* hydrogen-free silicon oxycarbide glass with 9 atomic percent carbon (simulated as Si42C10O64), reaction Si-C + CH3OH → Si-OCH3 + H-C of one molecule with one Si-C bond, at one 1.97 Å bond picked for a low product, with the attacked Si bonded to 3 O and 1 C, and the leaving C to 4 Si at angles of 100°, 110° and 111° to the bond, in the product: r²SCAN+rVV10 (remark: the glass is a bond-switching model) q_Bader(attacked Si) 3.25 e, q_Bader(leaving C) -2.16 e, Bader charge of the oxygen from the molecule -1.39 e, net atomic charge of the transferred H from Bader analysis 0.06 e
* SiOₓ glass (x = 1.5, simulated as Si44O66), reaction Si-O + H2 → Si-H + H-O of one molecule with one Si-O bond, at one 1.6 Å bond picked as typical, with the attacked Si bonded to 4 O, and the leaving O to 2 Si at an angle of 156° to the bond, before the molecule comes: r²SCAN+rVV10 (remark: the glass is a bond-switching model) q_Bader(attacked Si) 3.27 e, q_Bader(leaving O) -1.64 e